Computed values

Mn3Ni12Sb in P4/mmm by r²SCAN -> orbital-resolved DOS at EF for Mn 3d (eV⁻¹ per Mn atom) 0.18, orbital-resolved DOS at EF for Ni 3d (eV⁻¹ per Ni atom) 0.50, orbital-resolved DOS at EF for Sb 5s (eV⁻¹ per Sb atom) 0.042, orbital-resolved DOS at EF for Sb 5p (eV⁻¹ per Sb atom) 0.27
Cr2IrTe6 in C2/m by r2SCAN+rVV10 -> plasma energy 2.70 eV, rms band velocity at the Fermi level 3.71 ×10⁵ m/s, ρλ 27.0 ×10⁻¹⁶ Ω m², ħω_p,min 1.61 eV, maximum plasma frequency 3.60 eV, product of bulk resistivity and mean free path (ρ0λ) along the optimal axis 15.2 ×10⁻¹⁶ Ω m²
monoclinic Lu₅Co₄Si₁₄ in P2₁/c, monoclinic by r²SCAN -> g(EF) 0.27 per eV per atom
monoclinic LuAg(SO₄)₂ in P2₁/m, monoclinic by r2SCAN+SOC -> VB spin splitting 0.00 meV, VB spin-splitting coefficient α 0.00 eV Å, conduction-band spin splitting Δc 0.00 meV, spin-splitting coefficient α for conduction electrons 0.00 eV Å
monoclinic K₃Sr₂UO₆ in C2/m, monoclinic by r2SCAN+U shifted to the HSE06 gap -> refractive index at 589 nm normal to the ab plane 1.78, refractive index nb at 589 nm 1.83, refractive index n along [100] at λ = 589 nm 1.83
CaIrSn in P4/nmm by r²SCAN -> N(EF) including spin-orbit coupling 0.48 per eV per atom
hexagonal Zr₅NiSb₃ in P6₃/mcm, hexagonal by r²SCAN -> bulk elastic modulus 124 GPa
YbBe13 in Fm-3c by r²SCAN -> orbital-resolved DOS at EF for Yb 5d (eV⁻¹ per Yb atom) 0.37, orbital-resolved DOS at EF for Yb 4f (eV⁻¹ per Yb atom) 0.90
monoclinic Ra₂PuO₂(PO₄)₂ in C2/m, monoclinic by r²SCAN -> closest P–O contact distance 1.52 Å, closest Pu–O contact distance 1.75 Å, closest Ra–O contact distance 2.73 Å
monoclinic BaNbO(IO₃)₅ in Cc, monoclinic by r²SCAN -> average electron effective mass 5.00 m_0
rhombohedral lead metaniobate in R3m, rhombohedral by HSE -> computed direct band gap 4.04 eV, computed SOC-corrected band gap 3.97 eV, computed minimum direct band gap with spin-orbit coupling 4.01 eV
orthorhombic Mo₂O₄(PO₄) in P2₁2₁2₁, orthorhombic by HSE -> computed energy gap 0.00 eV